4H-CSi in #186, Gaᵢ defect, in the lowest form on its migration path by HSE06 (remark: a rival form or path lies close; not checked against measurements) → lowest principal value of the force dipole tensor at defect charge q = +3, Fermi level at the top of the valence band (positive when it dilates the crystal) 9.5 eV, elastic dipole P_mid (intermediate eigenvalue, positive for outward expansion of the crystal), charge +3, E_F = VBM 21.7 eV, most positive principal value of the elastic dipole tensor for charge state +3, Fermi level pinned at the VBM (positive for an expansive defect) 22.8 eV
o-HfO₂ in #29, Niᵢ defect, in the lowest form on its migration path by r2SCAN (remark: not checked against measurements) → P_min (q = 0), lowest principal value of the elastic dipole tensor P_ij (P > 0 for expansion) 7.3 eV, middle principal value of the elastic dipole tensor P_ij at q = 0 (positive = expands the crystal) 11.5 eV, largest principal value of the elastic dipole tensor in charge state 0 (positive for lattice expansion) 13.8 eV